Calculated properties

Task: estimate the r2SCAN+rVV10 result for CeRuSn (No. 12).
Answer: formation energy -0.7 eV per atom

Q: What does GGA-PBEsol give for Ta4Nb3WIr2 (No. 38) (remark: doubtful: it relaxed to a cell whose proportions differ from the given one's by over 8%)?
A: The formation energy is -0.3 eV per atom.